Simulation summary

Within DFT-HSE06, the neutral N interstitial in SnIn<sub>4</sub>Ag<sub>3</sub> (space group P3m1) (32-atom supercell, elemental reference states) (remark: doubtful: it includes the strain energy of another functional's geometry) is found to have a ΔE<sub>f</sub> of 2.07 eV.
Within OFR2, a neutral B interstitial in Co3Pd (space group P4/mmm) (32-atom cell, Pd-rich) (remark: doubtful: it includes the strain energy of another functional's geometry) is found to have a ΔE<sub>f</sub> of -0.14 eV.
Within DFT-PBEsol, a neutral Ba vacancy (7-fold site) in Ba2AgCu (space group P-1) (32-atom cell, from the pure elements) is found to have a ΔE<sub>f</sub> of 1.77 eV.
A neutral Rh-site vacancy in perovskite-type Rh<sub>3</sub>TbB (35-atom supercell, elemental reference states) was studied in DFT-PBEsol, where its ΔE<sub>f</sub> equals 1.25 eV.
Sb_Zn^{0} in Cs2K2ZnSb2 (space group R-3m) (28-site supercell, all Δμ = 0 relative to the elemental phases) was studied in DFT-PBEsol, where its ΔE<sub>f</sub> equals 0.50 eV.
Within DFT-HSE06, the neutral He interstitial in Ir<sub>3</sub>B<sub>2</sub> (space group Fdd2) (30-site supercell, μ_Ir at the Ir-rich limit) (remark: doubtful: it includes the strain energy of another functional's geometry) is found to have a ΔE<sub>f</sub> of 3.96 eV.
A neutral Si-site vacancy in Cs<sub>2</sub>SiS<sub>3</sub> (space group C2/m) (36-atom supercell, elemental reference states) was studied in DFT-HSE06, where its ΔE<sub>f</sub> equals 4.76 eV.
A neutral Fe-site vacancy in Ni<sub>2</sub>Fe (space group P-3m1) (27-site supercell, μ_Fe at the Fe-rich limit) was studied in DFT-r2SCAN, where its ΔE<sub>f</sub> equals 1.54 eV.
Within HSE06+D3(BJ), a neutral Te-on-Nb antisite in 2H-NbTe<sub>2</sub> (24-site supercell, μ_Te at the Te-rich limit) (remark: doubtful: it includes the strain energy of another functional's geometry) is found to have a ΔE<sub>f</sub> of 0.85 eV.
Within r²SCAN+SOC, a neutral C vacancy (next to 3 Hf and 3 Ti) in HfTi4Al2C3 (space group R-3m) (40-atom cell, from the pure elements) (remark: doubtful: it includes the strain energy of another functional's geometry) is found to have a ΔE<sub>f</sub> of 2.84 eV.
A neutral Ni-site vacancy in Ni<sub>4</sub>RhTa (space group F-43m) (24-atom supercell, elemental reference states) was studied in MACE-MPA-0 (machine-learned potential), where its ΔE<sub>f</sub> equals 1.33 eV.
Within DFT-HSE06, a neutral Ti-site vacancy in a sheet of SnTi<sub>2</sub>ZrSe<sub>8</sub> (24-atom supercell, elemental reference states) (remark: doubtful: it includes the strain energy of another functional's geometry) is found to have a ΔE<sub>f</sub> of 4.98 eV.